Pna21 MgGeN2(120) on C2/c BiVO4(11-1)
functional: r2SCAN+rVV10
work of separation: 1.51 J/m²
shortest distance across: 1.82 Å
interface dipole: 0.332 eV

Li₂O(111) [Fm-3m]/BiTaO₄(010) [Pnna] interface
functional: r2SCAN+rVV10
work of separation: 1.17 J/m²
shortest distance across: 1.78 Å
interface dipole: -1.09 eV

Al₂TiO₅(010) [Cmcm]/BaTiO₃(010) [Amm2] interface
functional: r2SCAN+rVV10
work of separation: 1.33 J/m²
shortest distance across: 1.83 Å
interface dipole: 1.81 eV

TeO₂(101) [P4₁2₁2]/FeF₂(001) [P4₂/mnm] interface
functional: r2SCAN+rVV10
work of separation: 0.848 J/m²
shortest distance across: 1.99 Å
interface dipole: -0.416 eV

Ag(111) [Fm-3m]/Cd(0001) [P6₃/mmc] interface
functional: r2SCAN+rVV10
work of separation: 1.80 J/m²
shortest distance across: 2.93 Å
contact potential: 0.425 eV

Bi₂Se₃(0001) [R-3m]/SrZn₂As₂(0001) [P-3m1] interface
functional: r2SCAN+rVV10
work of separation: 0.536 J/m²
shortest distance across: 2.62 Å
interface dipole: 0.0727 eV

SrTiN₂(001) [P4/nmm]/SrO(100) [Fm-3m] interface
functional: r2SCAN+rVV10
work of separation: 0.665 J/m²
shortest distance across: 2.63 Å
interface dipole: 0.582 eV

InSiTe₃(0001) [P-31m]/CaSO₄(100) [Cmcm] interface
functional: r2SCAN+rVV10
work of separation: 0.244 J/m²
shortest distance across: 3.28 Å
interface dipole: 0.0508 eV

TmTl(110) [Pm-3m]/HfS₃(001) [P2₁/m] interface
functional: r2SCAN+rVV10
remark: this method failed a lab check: work of separation
work of separation: 1.84 J/m²

TiN(100) [Fm-3m]/SrTiN₂(001) [P4/nmm] interface
functional: r2SCAN+rVV10
remark: this method failed a lab check: work of separation
work of separation: 0.746 J/m²

CdSe(110) [F-43m]/GaN(110) [F-43m] interface
functional: r2SCAN+rVV10
work of separation: 1.12 J/m²
shortest distance across: 2.23 Å
interface dipole: -0.00291 eV

I41/a CaMoO4(001) on Fd-3m Si(110), fit 3
functional: r2SCAN+rVV10
work of separation: 1.25 J/m²
shortest distance across: 1.70 Å
interface dipole: -0.784 eV

Ba₂PbO₄(001) [I4/mmm]/RbAu(110) [Pm-3m] interface
functional: r2SCAN+rVV10
work of separation: 0.485 J/m²
shortest distance across: 2.69 Å
interface dipole: -0.190 eV

P-3m1 Sb2Te(0001) on Fm-3m Li2O(111)
functional: r2SCAN+rVV10
remark: this method failed a lab check: work of separation
work of separation: 0.293 J/m²

Pnma Cr3C(001) on P-6m2 WC(11-20), fit 3
functional: r2SCAN+rVV10
work of separation: 6.49 J/m²
shortest distance across: 1.88 Å
contact potential: -0.321 eV

TiN(100) [Fm-3m]/Co₂MnSn(111) [Fm-3m] interface, fit 2
functional: r2SCAN+rVV10
work of separation: 3.25 J/m²
shortest distance across: 1.80 Å
contact potential: -1.32 eV

SrAg₅(0001) [P6/mmm]/CaNb₂O₄(010) [Pbcm] interface
functional: r2SCAN+rVV10
remark: this method failed a lab check: work of separation
work of separation: 0.981 J/m²

CdSe(10-10) [P6₃mc]/OsSb₂(101) [Pnnm] interface
functional: r2SCAN+rVV10
work of separation: 0.915 J/m²
shortest distance across: 2.67 Å
interface dipole: 0.257 eV

Ba₃P₄(010) [Fdd2]/La₂SiO₅(10-1) [P2₁/c] interface
functional: r2SCAN+rVV10
work of separation: 0.745 J/m²
shortest distance across: 2.50 Å
interface dipole: -0.207 eV

MoS₂(0001) [P6₃/mmc]/LaAlO₃(110) [Pm-3m] interface
functional: r2SCAN+rVV10
work of separation: 0.422 J/m²
shortest distance across: 2.86 Å
interface dipole: 0.134 eV

Sn(100) [I4₁/amd]/KPrO₂(0001) [R-3m] interface
functional: r2SCAN+rVV10
remark: this method failed a lab check: work of separation
work of separation: 0.283 J/m²

NiAl(111) [Pm-3m]/Bi₄Ge₃O₁₂(110) [I-43d] interface
functional: r2SCAN+rVV10
remark: this method failed a lab check: work of separation
work of separation: 2.40 J/m²

Ta₂N(11-2-1) [P-31m]/ThP(100) [Fm-3m] interface
functional: r2SCAN+rVV10
work of separation: 2.30 J/m²
shortest distance across: 2.54 Å
contact potential: 1.48 eV

WTe₂(001) [Pmn2₁]/FeP₂(010) [Pnnm] interface, fit 2
functional: r2SCAN+rVV10
remark: this method failed a lab check: work of separation
work of separation: 0.340 J/m²

Sn(101) [I4₁/amd]/WB₂(0001) [P6₃/mmc] interface
functional: r2SCAN+rVV10
work of separation: 3.13 J/m²
shortest distance across: 2.83 Å
contact potential: -0.773 eV

SnS₂(0001) [P-3m1]/RbDyS₂(10-14) [R-3m] interface
functional: r2SCAN+rVV10
work of separation: 0.280 J/m²
shortest distance across: 3.28 Å
interface dipole: 0.565 eV

I4/mcm Mo5Si3(110) on P21/c NdCuS2(001)
functional: r2SCAN+rVV10
remark: this method failed a lab check: work of separation
work of separation: 1.98 J/m²

MoO₂(010) [P2₁/c]/Al(100) [Fm-3m] interface, fit 3
functional: r2SCAN+rVV10
work of separation: 2.56 J/m²
shortest distance across: 1.71 Å
contact potential: 1.83 eV

Fm-3m Al(110) on P6/mmm NbAu2(10-11)
functional: r2SCAN+rVV10
work of separation: 2.94 J/m²
shortest distance across: 2.40 Å
contact potential: -0.542 eV

SrTiO₃(100) [Pm-3m]/SrSe(100) [Fm-3m] interface
functional: r2SCAN+rVV10
work of separation: 0.662 J/m²
shortest distance across: 2.54 Å
interface dipole: 0.222 eV

Pnma Na2S5(110) on Fm-3m Na2O(110)
functional: r2SCAN+rVV10
work of separation: 0.586 J/m²
shortest distance across: 1.73 Å
interface dipole: 0.385 eV

Bi₂TeO₆(010) [Cmce]/ZnAl₂Se₄(100) [I-4] interface, fit 2
functional: r2SCAN+rVV10
work of separation: 1.28 J/m²
shortest distance across: 1.76 Å
interface dipole: -0.317 eV